Calculated properties

| crystal | space group | case | functional | result |
|---|---|---|---|---|
| Ru-Co-Al compound RuCoAl2 | Fm-3m | Mn atom occupying a Ru lattice site, 1 out of 8 | PBE | lattice constant a 5.869 Å; mean distance from the doped site to its 8 nearest neighbours 2.590 Å; change in volume per atom -0.031 % |
| beryllium zinc sulfide BeZn2S3 | P3m1 | - | HSE06@PBE | computed band gap 4.01 eV |
| cubic Laves phase Zn2Zr | - | neutral Zr vacancy, Zr-rich limit, 24-atom supercell | r2SCAN | defect formation energy 1.57 eV |
| lithium silver fluoride LiAgF4 | P21/c | (001)-oriented surface, 8.1 Å slab | HSE06@PBE | computed band gap 3.26 eV |